DFT results

r2SCAN+rVV10 run on brookite TiO2 with 4 Al for Ti and 4 Sb for Ti in 8 formula units, most stable configuration found, fully relaxed cell (remark: this method missed its lab check; these methods wrongly put other TiO2 phases below rutile; the brookite cell's phonons weren't tested) finished: energy relative to the rutile phase = 144.7 meV per formula unit
LDA run on brookite TiO2 with 4 Ge for Ti in 8 formula units, one quasi-random cell, stress-free (remark: the same calculation in r2SCAN+rVV10 missed its lab check; these methods wrongly put other TiO2 phases below rutile; the brookite cell's phonons weren't tested) finished: energy relative to the rutile phase = 47.4 meV per formula unit
HSE06 on r2SCAN+rVV10 geometries run on Ba-doped α-PbO2-type TiO2 (1 Ba_Ti + 1 V_O per 8 f.u.), most stable configuration found, fully relaxed cell (remark: the same calculation in r2SCAN+rVV10 missed its lab check; the rutile cell is partly reconstructed; the α-PbO2-type cell is probably only metastable; the α-PbO2-type cell is partly reconstructed; these methods wrongly put other TiO2 phases below rutile; the α-PbO2-type cell's phonons weren't tested) finished: energy relative to the rutile phase = 28.7 meV per formula unit